formula; space group; case; lab value; method; result
RbLaS2; R-3m; -; -; HSE06@PBE; computed min. direct gap 3.846 eV
MoCoSi; #38; uniaxial ε_[001] = +1.5%, ε⊥ = 0; -; WC; density of states within about 0.4 eV of the Fermi energy 0.695 states/eV per atom
Sn2ZrPtS4Se4; -; sheet, +3% uniaxial strain in its plane, at right angles to a shortest lattice vector; -; PBE0@PBE; computed min. direct gap 1.667 eV
TiNbRu2; #123; -; -; PBEsol; "density of states within about 0.2 eV of the Fermi energy 0.753 states/eV per atom; average electron speed at the Fermi level 3.534 10⁵ m/s"
Co2PAs; Pmc21; -2.4% biaxial strain in the (001) plane; -; PBE; density of states within about 0.2 eV of the Fermi energy 0.475 states/eV per atom
VTiCN; #160; uniaxial strain ∥ [1-100]: -1%; -; PBEsol; "density of states within about 0.2 eV of the Fermi energy 0.403 states/eV per atom; average electron speed at the Fermi level 4.421 10⁵ m/s; strain-induced change in total energy 1.456 meV atom⁻¹; uniaxial stress σ (positive in tension) -5.058 GPa"
1T-ZrTe2; P-3m1; -; -; r2SCAN; "density of states at the Fermi level 0.206 states/eV per atom; average electron speed at the Fermi level 3.476 10⁵ m/s"
fluorite-type CoSi2; Fm-3m; -; formation enthalpy = -24.6 kcal/mol (298 K); optB88-vdW; formation energy -0.4 eV/atom